## Pt2SnGeSe2 [P2_1]
PET-OMat-S (machine-learned potential) results
transverse wave speed c_T in a polycrystalline solid: 2.283 km s⁻¹
θ_D from the mean sound velocity: 278.2 K

## W2Ru4IrPt [Amm2]
MACE-MPA-0 (machine-learned potential) results
transverse wave speed c_T in a polycrystalline solid: 3.300 km s⁻¹
θ_D from the mean sound velocity: 448.2 K

## SrCa2Zn5Ga4 [C2]
PET-OMat-S (machine-learned potential) results
transverse wave speed c_T in a polycrystalline solid: 2.299 km s⁻¹
θ_D from the mean sound velocity: 279.0 K

## Ti3Fe2Ru4Si3 [Imm2]
vdW-DF2 results
transverse wave speed c_T in a polycrystalline solid: 3.757 km s⁻¹
θ_D from the mean sound velocity: 521.1 K

## TiRh4ZnInGa [I-4m2]
PET-MAD-S 1.6 (machine-learned potential) results
transverse wave speed c_T in a polycrystalline solid: 2.381 km s⁻¹
θ_D from the mean sound velocity: 326.9 K

## Zn6S2Te3Se [P1]
PET-MAD-S 1.6 (machine-learned potential) results
transverse wave speed c_T in a polycrystalline solid: 2.309 km s⁻¹
θ_D from the mean sound velocity: 264.7 K

## Na2LiLu3Rh3Sb3 [Imm2]
PBEsol results
transverse wave speed c_T in a polycrystalline solid: 2.280 km s⁻¹
θ_D from the mean sound velocity: 288.6 K

## Zr8Ga3Co [P422]
r²SCAN results
transverse wave speed c_T in a polycrystalline solid: 1.783 km s⁻¹
θ_D from the mean sound velocity: 222.1 K

## MoW3Au8 [Imm2]
EAM (force field) results
transverse wave speed c_T in a polycrystalline solid: 1.337 km s⁻¹
θ_D from the mean sound velocity: 173.6 K

## Zn2SnGeO6 [R3]
SevenNet-l3i5+D3(BJ) (machine-learned potential) results
transverse wave speed c_T in a polycrystalline solid: 3.560 km s⁻¹
θ_D from the mean sound velocity: 538.6 K

## Nb5VCoRh [Pmm2]
r²SCAN results
transverse wave speed c_T in a polycrystalline solid: 3.229 km s⁻¹
θ_D from the mean sound velocity: 426.4 K

## Rh4Ni3PtGe4 [P-43m]
r²SCAN results
transverse wave speed c_T in a polycrystalline solid: 2.408 km s⁻¹
θ_D from the mean sound velocity: 329.0 K

## Fe3Ni2Pd3 [Cmmm]
EAM (force field) results
transverse wave speed c_T in a polycrystalline solid: 2.152 km s⁻¹
θ_D from the mean sound velocity: 308.4 K

## Mn4Ir2Co4CuAuAl4 [I-42m]
PET-OMat-S (machine-learned potential) results
transverse wave speed c_T in a polycrystalline solid: 2.704 km s⁻¹
θ_D from the mean sound velocity: 383.5 K

## Cs3KLi2Sb2 [Pm]
PET-MAD-S 1.6 (machine-learned potential) results
transverse wave speed c_T in a polycrystalline solid: 1.425 km s⁻¹
θ_D from the mean sound velocity: 136.4 K

## Sr2InGa3S8 [P222]
PET-MAD-S 1.6 (machine-learned potential) results
transverse wave speed c_T in a polycrystalline solid: 2.487 km s⁻¹
θ_D from the mean sound velocity: 283.6 K

## HfTaIr6 [Fm-3m]
r²SCAN results
transverse wave speed c_T in a polycrystalline solid: 3.098 km s⁻¹
θ_D from the mean sound velocity: 414.4 K

## Cu2In2SeS3 [C2]
PET-OMat-S (machine-learned potential) results
transverse wave speed c_T in a polycrystalline solid: 2.206 km s⁻¹
θ_D from the mean sound velocity: 260.5 K

## ScCo4Sb2 [P4_2/mnm]
PBEsol results
transverse wave speed c_T in a polycrystalline solid: 2.449 km s⁻¹
θ_D from the mean sound velocity: 333.3 K

## Sr2MgBiP [Cmc21]
PET-OMat-S (machine-learned potential) results
transverse wave speed c_T in a polycrystalline solid: 2.210 km s⁻¹
θ_D from the mean sound velocity: 230.8 K

## Sc4As2PS [Imma]
PET-OMAD-S (machine-learned potential) results
transverse wave speed c_T in a polycrystalline solid: 3.648 km s⁻¹
θ_D from the mean sound velocity: 453.2 K

## Ti7PtAg4 [C2/m]
EAM (force field) results
remark: doubtful: it relaxed to a cell whose proportions differ from the given one's by over 8%
transverse wave speed c_T in a polycrystalline solid: 1.972 km s⁻¹
θ_D from the mean sound velocity: 255.2 K

## InGaNAs [Cm]
PBEsol results
transverse wave speed c_T in a polycrystalline solid: 2.234 km s⁻¹
θ_D from the mean sound velocity: 281.7 K

## ScTa2Ru [Immm]
PBEsol results
transverse wave speed c_T in a polycrystalline solid: 2.591 km s⁻¹
θ_D from the mean sound velocity: 335.2 K

## Cd2Si2As3P [C2]
PET-OMAD-S (machine-learned potential) results
transverse wave speed c_T in a polycrystalline solid: 2.605 km s⁻¹
θ_D from the mean sound velocity: 304.5 K

## MgZn3C4N8 [C2]
PET-OMat-S (machine-learned potential) results
transverse wave speed c_T in a polycrystalline solid: 2.665 km s⁻¹
θ_D from the mean sound velocity: 372.6 K

## Cu3NiTe3Se [R3m]
r²SCAN results
transverse wave speed c_T in a polycrystalline solid: 1.358 km s⁻¹
θ_D from the mean sound velocity: 159.4 K

## GaIn5P3Sb3 [Pmm2]
PET-MAD-S 1.6 (machine-learned potential) results
transverse wave speed c_T in a polycrystalline solid: 2.256 km s⁻¹
θ_D from the mean sound velocity: 243.6 K

## Ca4ZnCdN4 [Cmmm]
PET-OMAD-S (machine-learned potential) results
transverse wave speed c_T in a polycrystalline solid: 3.163 km s⁻¹
θ_D from the mean sound velocity: 415.1 K

## Ti12Sn3Pb [Imm2]
PET-MAD-S 1.6 (machine-learned potential) results
transverse wave speed c_T in a polycrystalline solid: 2.092 km s⁻¹
θ_D from the mean sound velocity: 267.3 K

## Cd4MgZnS6 [P1]
PET-OMat-S (machine-learned potential) results
transverse wave speed c_T in a polycrystalline solid: 2.211 km s⁻¹
θ_D from the mean sound velocity: 254.3 K

## Ba2CuPd5O8 [P-4m2]
MACE-MPA-0 (machine-learned potential) results
transverse wave speed c_T in a polycrystalline solid: 2.874 km s⁻¹
θ_D from the mean sound velocity: 401.1 K